First-principles data

Calculations on the reaction CH3CH(CH3)OH* → CH3C(CH3)OH* + H* on Ir(111) precovered with 2.9 CH2CHCH2 per nm² (1.03 nm² cell) with harmonic transition-state theory on r²SCAN+rVV10//rev-vdW-DF2 (remark: the same calculation in rev-vdW-DF2 missed its lab check on clean surfaces' barriers; the layer rearranges into a higher form than its reference, and a lower one may exist; may be too fast, as any rise to the separated fragments isn't counted) yield a log10(kf/s⁻¹) at 200 °C of 3.3, a log10(kf/s⁻¹) at 300 °C of 5.0, a log10(kf/s⁻¹) at 400 °C of 6.2 and a log₁₀ of the reaction probability per gas-surface collision at 300 °C, without blocking by the layer of -6.0. With harmonic transition-state theory on optB88-vdW//rev-vdW-DF2, we obtain for scission of a ring bond in cyclo[CCCHCH(O)CH]*, yielding CHCCCHCHO*, on Rh(100) (remark: the same calculation in rev-vdW-DF2 missed its lab check on barriers) a log10(kf/s⁻¹) at 200 °C of 2.8, a log10(kf/s⁻¹) at 300 °C of 4.8, a log10(kf/s⁻¹) at 400 °C of 6.2 and a log10(k_−1/s⁻¹), reverse step, T = 300 °C of -2.4. With harmonic transition-state theory on RPBE//rev-vdW-DF2, we obtain for the elementary step MoO₂Cl₂* → MoO₂Cl* + Cl* on Al-covered Mo(321) with 5.4 preadsorbed Al atoms per nm² (surface cell area 1.11 nm²) (remark: it may split as it lands; may be too fast, as any rise to the separated fragments isn't counted) a log10(kf/s⁻¹) at 200 °C of 8.1, a log10(kf/s⁻¹) at 300 °C of 9.0 and a log10(kf/s⁻¹) at 400 °C of 9.6. Calculations on the elementary step RuCl₄* → RuCl₃* + Cl* on Zn-covered Ru(0001) with 15.7 preadsorbed Zn atoms per nm² (surface cell area 1.02 nm²) with harmonic transition-state theory on rev-vdW-DF2 (remark: this method missed its lab check on clean surfaces' barriers; may be too fast, as any rise to the separated fragments isn't counted) yield a log10(kf/s⁻¹) at 200 °C of 6.9, a log10(kf/s⁻¹) at 300 °C of 8.1, a log10(kf/s⁻¹) at 400 °C of 9.0 and a log10 of the reaction probability per incident gas molecule at 300 °C of 0.0. Calculations on the bond scission of adsorbed Al(CH₃)F that gives AlF* and CH₃* on the Al-terminated (100) surface of NiAl with harmonic transition-state theory on r²SCAN+rVV10//rev-vdW-DF2 (remark: the same calculation in rev-vdW-DF2 missed its lab check on barriers) yield a log10(kf/s⁻¹) at 200 °C of 5.3, a log10(kf/s⁻¹) at 300 °C of 6.5, a log10(kf/s⁻¹) at 400 °C of 7.4 and a common logarithm of the rate constant of the back reaction in s⁻¹ per site, at 300 °C and unit coverages of 4.1.